## TmIr$_2$P$_2$ (P4/nmm, #129)
DFT (r2SCAN) results
formation energy: -1.06 eV/atom

## ThCuAsO (P4/nmm)
DFT (r2SCAN) results
magnetic moment: 0.00 μB/atom

## Hg$_3$SiO$_2$F$_6$ (P$\bar{3}$m1, #164)
HSE06+D3 results
computed least direct gap: 3.80 eV
density: 6.87 g/cm³
energy above competing phases: -82 meV/atom

## lutetium niobate (Cmm2, #35)
hybrid DFT (HSE06) results
computed band gap: 4.76 eV

## K$_4$NaAlO$_4$ (Pban, #50)
DFT (r2SCAN) results
formation energy: -1.90 eV/atom

## HF in the presence of trifluoroacetic acid (TFA) at 120 °C and 10000 Pa
PBE-D3 results
remark: the pressure is the additive's, beside 1,000 Pa of HF
helper's saddle energy on nitride: -0.64 eV
helper's share of the nitride's rate: 1
helper's saddle energy on oxide: 0.03 eV
log10 of the selectivity for nitride: 8.20

## ZrPt$_5$Al$_2$ (P4/mmm, #123)
DFT (r2SCAN) results
magnetic moment: 0.00 μB/atom

## NbIrGe (Pnma, #62)
DFT (r2SCAN) results
density: 12.71 g/cm³
energy above competing phases: -66 meV/atom
cohesive energy: 6.40 eV/atom
states at Fermi level: 0.20 per eV per atom

## lanthanum copper oxysulfide (P4/nmm, #129)
DFT (r2SCAN) results
magnetic moment: 0.00 μB/atom

## Cs$_2$Pt$_3$Ge$_2$Si$_2$ (I222, #23)
r²SCAN+rVV10 results
density: 7.42 g/cm³
energy above competing phases: 137 meV/atom
cohesive energy: 4.60 eV/atom
states at Fermi level: 0.14 per eV per atom

## (001)-oriented zinc-blende mercury selenide surface (F$\bar{4}$3m, #216)
DFT (PBE) results
ionization potential: 5.32 eV
experimental value: HgSe (F-43m): ionisation energy = 5.8 eV (photoelectric threshold)

## (111)-oriented Heusler LiNi$_2$Sn surface, spin polarisation off
r²SCAN+rVV10 results
surface energy: 1.44 J/m2